We ran GGA-PBEsol on Cs2BaZn2S4 [C2/m] (on the lattice of Cs2BaZn2Se4) and found that its mean distance to the nearest neighbour is 2.660 Å and its mean distance from the S site to its first shell of neighbours is 2.423 Å.
We ran r2SCAN+rVV10 on MoSeTe [Cm] (biaxially strained by -1.5% in the (100) plane, cell otherwise fixed) and found that its mean distance to the nearest neighbour is 2.587 Å, its shortest distance from Te to its first shell of neighbours is 2.696 Å and its longest distance from Te to its first shell of neighbours is 2.711 Å.
When niobium oxide (NbO) [Pm-3m] (shear strain of +4.5% between the [001] and [110] directions) is calculated with r²SCAN, the mean distance to the nearest neighbour is 2.109 Å, the shortest distance from Nb to its first shell of neighbours is 2.109 Å and the longest distance from Nb to its first shell of neighbours is 2.109 Å.
We ran r²SCAN on Al4NAsSb2 [P3m1] (on the lattice of Ga4NAsSb2) and found that its mean distance to the nearest neighbour is 2.324 Å and its mean distance from the Al site to its first shell of neighbours is 2.421 Å.
When manganese titanium fluoride (MnTiF6) [P-1] (biaxially strained by -3% in the (010) plane, cell otherwise fixed) is calculated with GGA-PBEsol, the mean distance to the nearest neighbour is 1.895 Å, the shortest distance from Ti to its first shell of neighbours is 1.872 Å and the longest distance from Ti to its first shell of neighbours is 1.877 Å.
When zinc-blende CdS [F-43m] (+3% uniaxial strain along [110], other dimensions held) is calculated with HSE, the mean distance to the nearest neighbour is 2.568 Å, the shortest distance from S to its first shell of neighbours is 2.568 Å and the longest distance from S to its first shell of neighbours is 2.581 Å.
We ran r²SCAN on Rh8Au [I4/mmm] (-3% biaxial strain in the (001) plane, other dimensions held) and found that its mean distance to the nearest neighbour is 2.597 Å, its shortest distance from Au to its first shell of neighbours is 2.671 Å and its longest distance from Au to its first shell of neighbours is 2.710 Å.
We ran r²SCAN on the Cu-Zn compound CuZn5 [Cmmm] (fixed AgZn5 cell) and found that its mean distance to the nearest neighbour is 2.726 Å and its mean distance from the Cu site to its 12 nearest neighbours is 2.730 Å.
We ran r²SCAN on ordered TiTa0.5Nb0.5Co6 [P4/mmm] (uniaxial ε_[100] = +1.6%, ε⊥ = 0) and found that its mean distance to the nearest neighbour is 2.519 Å, its shortest distance from Co to its first shell of neighbours is 2.509 Å and its longest distance from Co to its first shell of neighbours is 2.576 Å.
We ran HSE on Ge4P4Ru [P1] (uniaxial ε_[100] = -2.25%, ε⊥ = 0) and found that its mean distance to the nearest neighbour is 2.319 Å, its shortest distance from P to its first shell of neighbours is 2.281 Å and its longest distance from P to its first shell of neighbours is 2.370 Å.
When VNb5Sn2 [P-4m2] (-0.8% biaxial strain in the (100) plane) is calculated with r²SCAN (remark: doubtful: the cells may differ in a second way, such as a distortion that only some of them made, so their differences needn't come from the stated change), the mean distance to the nearest neighbour is 2.650 Å, the shortest distance from Sn to its first shell of neighbours is 2.906 Å, the longest distance from Sn to its first shell of neighbours is 2.957 Å and the strain normal to the (100) plane is 1.496 %.
We ran r²SCAN on the Pt-Zn compound PtZn8 [I4/mmm] (fixed PtAu8 cell) and found that its mean distance to the nearest neighbour is 2.798 Å and its mean distance from the Zn site to its 12 nearest neighbours is 2.910 Å.
When SnNb2O6 [C2/c] is calculated with r²SCAN (remark: doubtful: two programs disagree under PBEsol), the mean distance to the nearest neighbour is 1.911 Å.
When AuC2GeW4 [P-6m2] (fixed Cr4AuGeC2 cell) is calculated with GGA-PBEsol, the mean distance to the nearest neighbour is 2.153 Å and the mean distance from the W site to its 3 nearest neighbours is 2.018 Å.
When zinc vanadium manganese oxide (Zn2V3MnO8) [R-3m] (biaxially strained by +1.5% in the (0001) plane, cell otherwise fixed) is calculated with GGA-PBEsol, the mean distance to the nearest neighbour is 1.992 Å, the shortest distance from V to its first shell of neighbours is 2.007 Å and the longest distance from V to its first shell of neighbours is 2.031 Å.
We ran GGA-PBEsol on the V-Fe-Ni compound VFeNi2 [P4/mmm] (biaxially strained by +1% in the (001) plane, cell otherwise fixed) (remark: doubtful) and found that its mean distance to the nearest neighbour is 2.466 Å, its shortest distance from V to its first shell of neighbours is 2.466 Å and its longest distance from V to its first shell of neighbours is 2.524 Å.